{"formula": "Mn₆AlIn", "sg": "No. 200", "xc": "GGA-PBE", "density [g/cm^3]": 7.847, "average nearest-neighbor distance [angstrom]": 2.255, "a [angstrom]": 4.638, "Mn-site bond length averaged over the 14 nearest neighbours [angstrom]": 2.697}